Q: What does r2SCAN+rVV10 give for monoclinic Sr4SbAsI2 [No. 10]?
A: The 5s-projected electron count per Sb site in the occupied bands is 1.7, the Sb 5s-band center vs. VBM (occupied states) is -7.71 eV, the 5p-projected electron count per Sb site in the occupied bands is 5.0, the Sb 5p-band center vs. VBM (occupied states) is -0.74 eV, the 4s-projected electron count per As site in the occupied bands is 1.8 and the As 4s-band center vs. VBM (occupied states) is -9.01 eV.

Task: estimate the r2SCAN result for monoclinic GaIrO4 [No. 14].
Answer: 2p-projected electron count per O site in the occupied bands 4.8 and mean energy of the filled oxygen 2p states measured from the Fermi level -3.98 eV

Q: What does r2SCAN give for tetragonal Ni5InSb [No. 123]?
A: The 3d-projected electron count per Ni site in the occupied bands is 8.9, the mean energy of the filled nickel 3d states measured from the Fermi level is -1.67 eV, the 5s-projected electron count per In site in the occupied bands is 1.3, the mean energy of the filled indium 5s states measured from the Fermi level is -6.85 eV, the 5p-projected electron count per In site in the occupied bands is 2.5 and the mean energy of the filled indium 5p states measured from the Fermi level is -3.89 eV.

Task: estimate the r2SCAN result for trigonal Ac3Mg2VO9 [No. 164].
Answer: 2p-projected electron count per O site in the occupied bands 4.9 and O 2p-band center vs. VBM (occupied states) -2.36 eV

Q: What does r2SCAN give for orthorhombic IrIn2Sn [No. 63]?
A: The 5s-projected electron count per Sn site in the occupied bands is 1.5, the mean energy of the filled tin 5s states measured from the Fermi level is -7.17 eV, the 5p-projected electron count per Sn site in the occupied bands is 2.2 and the mean energy of the filled tin 5p states measured from the Fermi level is -3.84 eV.

Q: What does r2SCAN+U give for NaNi2O4 [Pc]?
A: The 3d-projected electron count per Ni site in the occupied bands is 8.0, the Ni 3d-band center vs. VBM (occupied states) is -4.04 eV, the 2p-projected electron count per O site in the occupied bands is 4.9 and the O 2p-band center vs. VBM (occupied states) is -3.65 eV.

Q: What does r2SCAN give for triclinic Zr2ON2 [No. 1]?
A: The 4d-projected electron count per Zr site in the occupied bands is 1.9, the Zr 4d-band center vs. VBM (occupied states) is -3.09 eV, the 2p-projected electron count per O site in the occupied bands is 4.9, the O 2p-band center vs. VBM (occupied states) is -3.87 eV, the 2p-projected electron count per N site in the occupied bands is 4.2 and the N 2p-band center vs. VBM (occupied states) is -1.98 eV.

Task: estimate the r2SCAN result for orthorhombic Hf3Ni2Ir [No. 65].
Answer: 5d-projected electron count per Hf site in the occupied bands 3.1, mean energy of the filled hafnium 5d states measured from the Fermi level -3.00 eV, 3d-projected electron count per Ni site in the occupied bands 8.8, mean energy of the filled nickel 3d states measured from the Fermi level -2.31 eV, 5d-projected electron count per Ir site in the occupied bands 7.9 and mean energy of the filled iridium 5d states measured from the Fermi level -3.83 eV

Q: What does r2SCAN+rVV10 give for rhombohedral RhTe6I3 [No. 167]?
A: The 4d-projected electron count per Rh site in the occupied bands is 8.3, the Rh 4d-band center vs. VBM (occupied states) is -2.32 eV, the 5s-projected electron count per Te site in the occupied bands is 1.9, the Te 5s-band center vs. VBM (occupied states) is -11.01 eV, the 5p-projected electron count per Te site in the occupied bands is 3.9 and the Te 5p-band center vs. VBM (occupied states) is -2.89 eV.

Q: What does r2SCAN+rVV10 give for triclinic UTa2OS6Cl6 [No. 2]?
A: The 6d-projected electron count per U site in the occupied bands is 1.7, the U 6d-band center vs. VBM (occupied states) is -4.00 eV, the 5f-projected electron count per U site in the occupied bands is 2.8, the U 5f-band center vs. VBM (occupied states) is -0.70 eV, the 5d-projected electron count per Ta site in the occupied bands is 3.0 and the Ta 5d-band center vs. VBM (occupied states) is -4.23 eV.

Q: What does r2SCAN+rVV10 give for triclinic C18H17FN2O [No. 2]?
A: The 2p-projected electron count per C site in the occupied bands is 2.8, the C 2p-band center vs. VBM (occupied states) is -5.57 eV, the 1s-projected electron count per H site in the occupied bands is 0.7, the H 1s-band center vs. VBM (occupied states) is -6.06 eV, the 2p-projected electron count per O site in the occupied bands is 4.2 and the O 2p-band center vs. VBM (occupied states) is -5.16 eV.

Task: estimate the r2SCAN result for orthorhombic ordered LaIn0.5Ga1.5 [No. 69].
Answer: 5p-projected electron count per In site in the occupied bands 2.1, mean energy of the filled indium 5p states measured from the Fermi level -2.16 eV, 4s-projected electron count per Ga site in the occupied bands 1.0, mean energy of the filled gallium 4s states measured from the Fermi level -6.68 eV, 4p-projected electron count per Ga site in the occupied bands 2.2 and mean energy of the filled gallium 4p states measured from the Fermi level -2.26 eV

Q: What does r2SCAN+rVV10 give for tetragonal Ba4HfAs4 [No. 137]?
A: The 5p-projected electron count per Ba site in the occupied bands is 6.0, the Ba 5p-band center vs. VBM (occupied states) is -13.24 eV, the 5d-projected electron count per Hf site in the occupied bands is 3.0, the 4s-projected electron count per As site in the occupied bands is 1.7, the As 4s-band center vs. VBM (occupied states) is -9.31 eV and the 4p-projected electron count per As site in the occupied bands is 4.6.

Q: What does r2SCAN give for orthorhombic Nb6PdSn [No. 65]?
A: The 5p-projected electron count per Sn site in the occupied bands is 2.9 and the mean energy of the filled tin 5p states measured from the Fermi level is -3.37 eV.

Task: estimate the r2SCAN result for orthorhombic Zr6ZnC4 [No. 63].
Answer: 4d-projected electron count per Zr site in the occupied bands 2.9, 3d-projected electron count per Zn site in the occupied bands 9.9, mean energy of the filled zinc 3d states measured from the Fermi level -7.16 eV, 2p-projected electron count per C site in the occupied bands 3.3 and mean energy of the filled carbon 2p states measured from the Fermi level -2.78 eV

Task: estimate the r2SCAN result for TlNbF6 [R-3].
Answer: 6s-projected electron count per Tl site in the occupied bands 2.0, Tl 6s-band center vs. VBM (occupied states) -0.94 eV, 6p-projected electron count per Tl site in the occupied bands 0.3, Tl 6p-band center vs. VBM (occupied states) -3.19 eV, 4d-projected electron count per Nb site in the occupied bands 2.2 and Nb 4d-band center vs. VBM (occupied states) -4.25 eV

Q: What does r2SCAN give for tetragonal ordered IrGa0.75Al0.25 [No. 123]?
A: The 3p-projected electron count per Al site in the occupied bands is 2.1 and the mean energy of the filled aluminum 3p states measured from the Fermi level is -5.76 eV.

Task: estimate the r2SCAN result for orthorhombic YbPdGe2 [No. 71].
Answer: 4s-projected electron count per Ge site in the occupied bands 1.3, mean energy of the filled germanium 4s states measured from the Fermi level -8.70 eV, 4p-projected electron count per Ge site in the occupied bands 2.7 and mean energy of the filled germanium 4p states measured from the Fermi level -3.14 eV

Q: What does r2SCAN give for Y2GaGe [P21/m]?
A: The 4d-projected electron count per Y site in the occupied bands is 2.0, the mean energy of the filled yttrium 4d states measured from the Fermi level is -1.87 eV, the 4s-projected electron count per Ga site in the occupied bands is 1.1, the mean energy of the filled gallium 4s states measured from the Fermi level is -6.36 eV, the 4p-projected electron count per Ga site in the occupied bands is 2.4 and the mean energy of the filled gallium 4p states measured from the Fermi level is -2.20 eV.

Q: What does r2SCAN give for orthorhombic LiBiZnO4 [No. 74]?
A: The 6s-projected electron count per Bi site in the occupied bands is 1.0, the Bi 6s-band center vs. VBM (occupied states) is -9.21 eV, the 6p-projected electron count per Bi site in the occupied bands is 1.1, the Bi 6p-band center vs. VBM (occupied states) is -4.51 eV, the 3d-projected electron count per Zn site in the occupied bands is 9.9 and the Zn 3d-band center vs. VBM (occupied states) is -4.41 eV.

Task: estimate the r2SCAN result for orthorhombic SrCu2Ga2Al [No. 63].
Answer: 3p-projected electron count per Al site in the occupied bands 2.6 and mean energy of the filled aluminum 3p states measured from the Fermi level -3.57 eV

Task: estimate the r2SCAN result for orthorhombic HfPd2Ga2 [No. 59].
Answer: 5d-projected electron count per Hf site in the occupied bands 2.9, mean energy of the filled hafnium 5d states measured from the Fermi level -2.46 eV, 4d-projected electron count per Pd site in the occupied bands 9.2, mean energy of the filled palladium 4d states measured from the Fermi level -3.59 eV, 4s-projected electron count per Ga site in the occupied bands 1.1 and mean energy of the filled gallium 4s states measured from the Fermi level -6.81 eV

Task: estimate the r2SCAN result for hexagonal LaCu2Zn3 [No. 191].
Answer: 3d-projected electron count per Zn site in the occupied bands 10 and mean energy of the filled zinc 3d states measured from the Fermi level -7.39 eV

Task: estimate the r2SCAN result for tetragonal BaMg11 [No. 141].
Answer: 5p-projected electron count per Ba site in the occupied bands 6.0 and mean energy of the filled barium 5p states measured from the Fermi level -13.95 eV